Calculations on Na2AgBi3S6 (C2/m) (+0.5% biaxial strain in the (001) plane) with DFT-PBE yield a length of lattice vector a of 21.08 Å, a b-axis lattice constant of 4.074 Å, a c of 7.095 Å, a volumetric mass density of 5.624 g/cm³, a mean nearest-neighbor separation of 2.838 Å and a minimum first-shell distance around Na of 2.912 Å.

Calculations on the Cu-Ga compound CuGa4 (Im-3m, no. 229) with PET-OMat-S (machine-learned potential) yield a bulk modulus B of 60 GPa.

Calculations on the Co-Pd-Ni compound CoPdNi (P3m1, no. 156) with revTPSS yield a net spin moment of 0.9 μB per atom.

With SevenNet-0 (machine-learned potential), we obtain for ZrCrN2 (zirconium chromium nitride) (P-6m2, no. 187) (remark: not the ground state; without LO-TO splitting) a maximum zone-center phonon frequency (no LO-TO splitting) of 493 cm^-1.

With DFT (LDA), we obtain for BiGaSb2Te6 (R3m) a ΔEf of -0.1 eV/atom.

Calculations on HfTiSi2 (Cmmm) with MACE-MPA-0 (machine-learned potential) yield a volume per atom of 16 Å^3/atom.

Calculations on SiCN2H5BrCl2 (Pmm2, no. 25) (at 1.5 gigapascals) with DFT (LDA) yield a conduction-band effective mass of 0.26 m0.

Calculations on Zn4Te3S (P-43m, no. 215) (-1.6% (001) biaxial strain) with Stillinger-Weber (force field) yield a volume per atom of 26 Å^3/atom.

With DFT (LDA), we obtain for SrTiO2Se (Pmm2, no. 25) (at 7.5 gigapascals) a lowest optical-branch frequency at the BZ center (negative for an imaginary mode) of -124.2 cm^-1.

Calculations on MnHfF6 (Fm-3m) with DFT (LDA) yield a net spin moment of 0.6 μB per atom.

Calculations on Na3NbO8 (sodium niobium oxide) (I-42m, no. 121) with DFT-PBEsol (remark: doubtful) yield a hole effective mass (harmonic mean over directions) of 4.968 m0.

Calculations on CoNiSi4 (cobalt nickel silicide) (P4/mmm, no. 123) (+0.5% (001) biaxial strain) with DFT-PBE yield an εzz (z normal to the (001) plane) of -0.578 %.